PBE+D2 run on VMoCo4 (C2/m) (remark: doubtful: it includes the strain energy of another functional's geometry) finished: heat of formation = 0.0 eV atom⁻¹
MACE-MPA-0 (machine-learned potential) run on YSc2In2N5 (C2/m) finished: heat of formation = -1.0 eV atom⁻¹
LDA run on TiCoGe (P31m) (remark: doubtful: it includes the strain energy of another functional's geometry) finished: heat of formation = -0.7 eV atom⁻¹
rev-vdW-DF2 run on Ti2RuCu (P4/mmm) (remark: doubtful: it includes the strain energy of another functional's geometry) finished: heat of formation = -0.4 eV atom⁻¹
GGA-PBEsol run on YScF6 (Fm-3m) finished: heat of formation = -4.0 eV atom⁻¹
GGA-PBEsol run on Mg3Zn5Te8 (Cm) (remark: doubtful: it includes the strain energy of another functional's geometry) finished: heat of formation = -0.5 eV atom⁻¹
SevenNet-0 (machine-learned potential) run on ordered Al0.4In0.2Ga0.4P0.6As0.4 (Cm) finished: heat of formation = -0.4 eV atom⁻¹
r²SCAN run on L10 PdHg (remark: doubtful: it includes the strain energy of another functional's geometry) finished: heat of formation = -0.2 eV atom⁻¹ [measured: formation enthalpy = -11.3 kcal/mol]